GaAs(100)-(2×2), ending in As-S pairs, recoil ejection of As from the surface, kick along the outward normal to the As atom, which has 2 As-Ga and 1 As-S bonds to the surface and is outermost, 1.28 nm² cell at 0 K, one trajectory after a recoil of 6.679 eV by r²SCAN molecular dynamics -> force pulling the As back (at 286.47 fs) 0.04 eV/Å